Simulation summary

| Formula | System | Functional | Remark | Wavefunction weight on layer 2 from the bottom at the conduction band edge Ec [%] | Wavefunction weight on layer 3 from the bottom at the conduction band edge Ec [%] |
|---|---|---|---|---|---|
| a 3-layer stack of WS2 in AbA CaC AbA stacking | sites lettered from the bottom, anions in capitals | HSE06 on r²SCAN+rVV10 geometries | not checked against measurements | 100 | 0.00 |
| stack of α-In2Se3-type In2S3 (fourfold side up), α-In2Se3-type In2S3 (fourfold side down) and α-In2Se3-type In2S3 (fourfold side down) (bottom to top) in AcBbA BcCaB CaAbC stacking | bottom-up stacking notation, uppercase anions | HSE06 on r²SCAN+rVV10 geometries | not checked against measurements | 50 | 2 |
| MoSe2/WSe2/MoSe2 trilayer with AbA BcB CaC stacking (bottom to top) | stacking listed bottom to top, anions in uppercase, layers strained to a common in-plane lattice constant | rev-vdW-DF2 with spin-orbit coupling | not checked against measurements | 34 | 17 |
| a stack of α-In2Se3-type Ga2Se3 (fourfold side up), α-In2Se3-type Ga2Se3 (fourfold side up) and α-In2Se3-type Ga2Se3 (fourfold side down) (bottom to top) in AcBbA BaCcB CaAbC stacking | sites lettered from the bottom, anions in capitals | rev-vdW-DF2 with spin-orbit coupling | not checked against measurements; rough, as the gap is nearly or fully closed | 50 | 43 |
| a stack of α-In2Se3 (fourfold side down), α-In2Se3 (fourfold side up) and α-In2Se3 (fourfold side down) (bottom to top) in AbBcA CbAaC BcCaB stacking | sites lettered from the bottom, anions in capitals | HSE06 on r²SCAN+rVV10 geometries | not checked against measurements | 47 | 39 |
| a stack of MoS2, WS2 and WS2 (bottom to top) in AbA BaB AbA stacking | sites lettered from the bottom, anions in capitals, strained to a common lattice | r²SCAN+rVV10 | not checked against measurements | 0.00 | 0.00 |
| 3L-WSe2 with AbA/BaB/AbA stacking order | bottom-up stacking notation, uppercase anions | r²SCAN+rVV10 | not checked against measurements | 49 | 25 |
| 3-layer stack of WSi2N4 in AbBcBbA BcCaCcB CbBaBbC stacking | bottom-up stacking notation, uppercase anions | HSE06 on r²SCAN+rVV10 geometries | not checked against measurements | 86 | 14 |
| a 3-layer stack of H-MoTe2 in AbA BcB CaC stacking | sites lettered from the bottom, anions in capitals | rev-vdW-DF2 with spin-orbit coupling | not checked against measurements | 44 | 15 |